Calculated properties

| compound | method | remark | result |
|---|---|---|---|
| gas-phase reaction GaH2(NEtMe) → GaH + HNEtMe | ωB97M-V//PBE0-D3(BJ) | not checked against measurements | reaction enthalpy at 298 K 107.0 kJ/mol; Gibbs energy of reaction at 298 K and 1 bar 64 kJ/mol; Gibbs energy of reaction at 500 K and 1 bar 35 kJ/mol; Gibbs energy of reaction at 700 K and 1 bar 7 kJ/mol |
| the gas-phase reaction BHCl2 → BCl + HCl | PBE0-D3(BJ) | not checked against measurements | reaction enthalpy at 298 K 366.0 kJ/mol; reaction entropy at 298 K and 1 bar 132 J/(mol K) |
| homogeneous gas reaction in which MoI₄ and BH₃ swap ligands to yield MoHI₃ and BH₂I | PW6B95-D3(BJ)//ωB97X-D3(BJ) | not checked against measurements | reaction enthalpy at 298 K 62.1 kJ/mol |
| gas-phase reaction Al(CH3O)Cl2 → AlHCl2 + HCHO | ωB97M(2)//PBE0-D3(BJ) | not checked against measurements | reaction enthalpy at 298 K 209.4 kJ/mol |